## A-type La2O3, N(O)–Si(La) center, charge 0, on the O site with 4 La at 2.37 to 2.45 Å, atom: Si with 3 O at 1.68 to 1.71 Å, 1 N at 1.71 Å and 1 La at 3.19 Å, part of the defect
PBEsol ΔSCF on r²SCAN geometries results
remark: such values missed their lab check; the frozen core may make Si's shifts 10 to 20% too large
Si 2p core-level shift with respect to Si_La in the +1 charge state: -0.67 eV

## [WO2(H2PO4)2(OH)(H2O)]⁻ anion in water, distorted octahedral, singlet, ligand bound by 2 phosphoryl O, protonated at phosphoryl O ×4; ligand, in any protonation state: phosphate
ωB97M-V/SMD//B3LYP-D4 with no outer waters results
IAO partial charge of W: 2.06 e
average IAO charge per H2PO4 ligand: -0.66 e
mean intrinsic atomic orbital (IAO) charge per oxo group: -0.71 e
sum of IAO atomic charges over the OH ligand: -0.41 e
IAO charge on the water ligand: 0.11 e
IAO charge on the most positive H: 0.443 e

## amorphous In-Ga-Zn oxide (In:Ga:Zn = 1:4:1), Ga atom (neighbours O at 1.86, 1.88, 1.94 and 2.17 Å; H at 1.64 Å; nearest metal Ga at 3.00 Å; 1.64 Å from the defect) at an O vacancy holding one H (charge -1; as H on metal; the missing O was bonded to 1 In and 2 Ga; nearest metals In at 1.8 Å, Ga at 1.8 Å, Ga at 2.4 Å, Ga at 3.2 Å and Ga at 3.3 Å)
LAK on r²SCAN geometries results
remark: such values missed their lab check; a learned potential made the glass; metals trap two of the electrons, and in HSE06 such forms are almost never as stable as charge +1
⁷¹Ga quadrupolar coupling constant C_Q: -16.2 MHz
EFG asymmetry parameter η: 0.77

## Langmuir–Hinshelwood step CH3OH* + I* → CH3O* + HI* on the (321) surface of Mo precovered with 5.4 I per nm², supercell area of 1.11 nm²
optB88-vdW//rev-vdW-DF2 results
remark: not checked against measurements
reaction energy with each species adsorbed separately: 0.19 eV

## fluorinated wurtzite ZnO(10-10), with 11.9 F per nm², surface Zn atom (bonded to 2 F and 2 O, and to F of the adsorbate; 1.3 Å below the adsorbate-free surface's top heavy atom) beside reacted XeF2 (split into FXe (on O) and F (on Zn)), coverage 0.75 per nm²
r²SCAN on r²SCAN+rVV10 geometries results
remark: the surface is metastable, as it has a lower form; other products may be lower
Q_Bader of Zn (ground state): 1.42 e
q_Bader(Zn) with the core hole (hole charge included): 2.01 e

## the transition state of the gas-phase ligand exchange RuHF4 + AlH3 → RuH2F3 + AlH2F, quartet path
ωB97X-V results
r_Al–F (forming bond): 1.73 Å
MBO of the forming Al–F bond: 0.73

## on Ru(10-11), the step Ru(cyclo-CH2CHCHCHCHCH)(CO)3(a) → Ru(CO)3(a) + cyclo-CH2CHCHCHCHCH(a)
rev-vdW-DF2 results
remark: this method missed its lab check; an adsorbate's ring lies on the surface, and has nearly left its metal; the barrier may be too low, as DFT didn't follow the whole path; the barrier may be far too high, as the path may not begin at the reactant's lowest pose
activation energy from the adsorbed reactant: 0.52 eV

## bare monoclinic HfO2(001), O atom (bonded to O and 2 Hf of the surface) of adsorbed atomic O, coverage 0.95 per nm²
r²SCAN on r²SCAN+rVV10 geometries results
remark: the surface is metastable, as it has a lower form
Q_Bader of O (ground state): -0.68 e

## a-In–Ga–Zn–O with cation ratio In:Ga:Zn = 3:2:1, O atom (bonded to 3 In and 1 Ga; 2.55 Å from the defect) at interstitial H (charge +1; as a hydroxyl; nearest metals Ga at 2.5 Å, In at 2.6 Å, Ga at 2.6 Å, In at 2.7 Å and In at 2.8 Å)
HSE06 on r²SCAN geometries results
remark: such values missed their lab check; a learned potential made the glass
electric quadrupole coupling constant C_Q of the O-17 nucleus: 2.27 MHz

## Rh (Fm-3m), randomly distributed substitutional F on Rh sites, N_defects/N_sites = 12.0/100
DFT (PBEsol) results
remark: the lattice partly rebuilt itself on relaxing
typical F–F nearest-neighbor distance: 2.37 Å
typical shortest F–Rh distance for each F atom: 2.16 Å
typical Rh–Rh nearest-neighbor distance: 2.60 Å

## antipolar Pbca phase of Hf0.5Zr0.5O2 with 6.25% Ce substitution on the cation sublattice, epitaxially strained to the (001) plane of the polar phase at +3% biaxial strain, in its own lowest-energy orientation, single Hf15Zr15Ce2O64 SQS
DFT (r2SCAN) results
remark: not checked against measurements
pseudocubic lattice parameter, shortest axis: 4.933 Å
intermediate edge length of the pseudocubic cell: 5.231 Å
longest pseudocubic lattice parameter: 5.445 Å

## a-In–Ga–Zn–O with cation ratio In:Ga:Zn = 1:2:1, Zn atom (bonded to 4 O; 3.84 Å from the defect) at interstitial H (charge -1; as a hydroxyl; nearest metals Ga at 2.4 Å, Zn at 2.6 Å, In at 3.0 Å, Ga at 3.1 Å and Ga at 3.5 Å)
DFT (r2SCAN) results
remark: such values missed their lab check; a learned potential made the glass; it may ionize in a larger cell; metals trap two of the electrons, and in HSE06 such forms are almost never as stable as charge +1
⁶⁷Zn quadrupole coupling constant (C_Q): -10.6 MHz
EFG asymmetry parameter η: 0.74